We ran r2SCAN+rVV10 on iPrNH2 adsorbed on bare Cu(111) (coverage 1.14 per nm², intact) and found that its shortest bond from adsorbate N to surface Cu is 2.08 angstrom and its largest change in carbon-nitrogen bond length on adsorption is 0.023 angstrom.